When CH2 on the (110) surface of molybdenum precovered with 5.3 CH3 species per nm² (1.12 nm² cell) is calculated with rev-vdW-DF2 (remark: the layer rearranges into a higher form than its reference, and a lower one may exist), the shortest bond from adsorbate C to surface Mo is 2.17 Å, the shortest bond from adsorbate H to surface Mo is 2.00 Å and the longest C-H bond length within the adsorbate is 1.19 Å.